Simulation summary

Compound; System; Functional; Remark; Result
Ti-doped monoclinic ZrO₂ (P21/c) with 6.25% of cation sites substituted; film constrained in plane to the (111) net of the polar phase, biaxially strained by +2%, own lowest-energy orientation, alloy modeled by one Zr₃₀Ti₂O₆₄ SQS; r2SCAN+rVV10; -; "effective coordination number of titanium 6.1; mean bond distance of Ti to its bonded neighbours 2.025 Å; effective coordination number of zirconium 6.7; mean bond distance of Zr to its bonded neighbours 2.138 Å; effective coordination number of oxygen 3.4; mean bond distance of O to its bonded neighbours 2.127 Å"
HfO₂:Ti (Pca2₁, Ti on 6.25% of cation sites); film constrained in plane to the (001) net of the polar phase, biaxially strained by +3%, own lowest-energy orientation, alloy modeled by one Hf₃₀Ti₂O₆₄ SQS; r2SCAN+rVV10; -; "effective coordination number of titanium 5.5; mean bond distance of Ti to its bonded neighbours 1.980 Å; effective coordination number of hafnium 6.4; mean bond distance of Hf to its bonded neighbours 2.131 Å; effective coordination number of oxygen 3.2; mean bond distance of O to its bonded neighbours 2.120 Å"
Hf₀.₅Zr₀.₅O₂:Ti (Pca2₁, Ti on 6.25% of cation sites); film orientation (001), 0% biaxial strain, Hf₁₅Zr₁₅Ti₂O₆₄ simulation cell, one quasi-random structure; r2SCAN+rVV10; -; "effective coordination number of titanium 5.9; mean bond distance of Ti to its bonded neighbours 2.015 Å; effective coordination number of hafnium 6.8; mean bond distance of Hf to its bonded neighbours 2.130 Å; effective coordination number of zirconium 6.7; mean bond distance of Zr to its bonded neighbours 2.143 Å"
Al-doped rutile TiO₂ with 2 Al replacing Ti and 1 O vacancy per 16 formula units; lowest arrangement found, (101) film strained 50% of the way to the lattice of RuO2, space group P1; r2SCAN+rVV10; "not checked against measurements; the rutile cell can't hold a distortion that may lower it; for one orientation of the dopants"; "Ti effective coordination number 5.6; max. Ti displacement from ideal site 0.39 Å; max. O displacement from ideal site 0.18 Å"
Al-doped rutile TiO₂ with 2 Al replacing Ti and 1 O vacancy per 8 formula units; coherent epitaxial (101) film on IrO₂, most stable of the arrangements tested, P1 structure; r2SCAN+rVV10; not checked against measurements; "Ti effective coordination number 5.4; max. Ti displacement from ideal site 0.44 Å; max. O displacement from ideal site 0.29 Å"
Al-doped rutile TiO₂ with 2 Al replacing Ti and 1 O vacancy per 16 formula units; most stable configuration found, (100)-oriented film, +2% in-plane biaxial strain, P1 symmetry; r2SCAN+rVV10; "not checked against measurements; the rutile cell can't hold a distortion that may lower it"; "Ti effective coordination number 5.5; max. Ti displacement from ideal site 0.40 Å; max. O displacement from ideal site 0.18 Å"